r²SCAN gives beryllium monoxide (P42/mnm, No. 136) a median ħω of optical transitions of 15.11 eV.

LDA gives P(Te) in MoCu3Te4 (P-43m, No. 215) (1 of 16 replaced) an average DOS within approximately ±0.4 eV of the Fermi level of 0.632 states/eV per atom.